DFT results

Task: estimate the HSE06 result for Si-site Zn (Zn_Si) in 3C-CSi (3C polytype, charge -1, spin 1/2, about C3v symmetry, nucleus: C with 3 Si at 1.82 to 1.84 Å and 1 Zn at 2.01 Å, 3.36 Å from the atom with the most spin, mean of 3 alike).
Answer: ¹³C hyperfine A-tensor eigenvalue closest to zero 0.10 MHz, intermediate-magnitude principal value of the ¹³C hyperfine tensor 0.30 MHz, largest-magnitude principal value of the ¹³C hyperfine tensor 15.3 MHz and core spin-polarisation contribution to the ¹³C Fermi contact term -5.41 MHz

Task: estimate the HSE06 result for Al on C's site next to a vacancy of C in C (Fd-3m) (charge -1, spin 1, about D3d symmetry, nucleus: C with 4 C at 1.53 to 1.55 Å, 2.45 Å from the atom with the most spin, mean of 12 alike).
Answer: ¹³C hyperfine A-tensor eigenvalue closest to zero 3.62 MHz, intermediate-magnitude principal value of the ¹³C hyperfine tensor 3.68 MHz, largest-magnitude principal value of the ¹³C hyperfine tensor 7.45 MHz and core spin-polarisation contribution to the ¹³C Fermi contact term -1.21 MHz